[DFT-HSE06] Sr2Ag3Zn4Sn (C222), Ga_Zn (site 1 of 3), 1/12 substitution (remark: doubtful: it includes the strain energy of another functional's geometry): ΔE_sub = -0.24 eV
[PET-OMat-S+D3(BJ) (machine-learned potential)] YGe2NbO8 (I-4m2), Al substituting for Ge (site 1 of 2), 1 in 8: ΔE_sub = -2.20 eV
[DFT-r2SCAN] Sn2GeSi11 (Cm), Ga substituting for Sn (site 1 of 2), 1 in 6 (remark: doubtful): ΔE_sub = -0.43 eV
[DFT (LDA)] Ga3AlAs2Sb2 (Pm), In_Ga (site 3 of 3), 1/12 substitution (remark: doubtful: it includes the strain energy of another functional's geometry): ΔE_sub = 0.44 eV
[DFT-HSE06] MgHfN2 (I41/amd), Au_Mg, 1/8 substitution (remark: doubtful: it includes the strain energy of another functional's geometry): ΔE_sub = 5.72 eV
[DFT-r2SCAN] rutile GeO2 (P42/mnm), Ta_Ge, 1/8 substitution: ΔE_sub = -2.26 eV
[DFT-HSE06] CaPdSn (P31m), Cu_Pd (next to 6 Ca and 3 Sn), 1/9 substitution: ΔE_sub = 1.45 eV
[DFT-HSE06] chalcopyrite AgInSe2, vanadium replacing In, 1/8 substitution (remark: doubtful: it includes the strain energy of another functional's geometry): ΔE_sub = -0.60 eV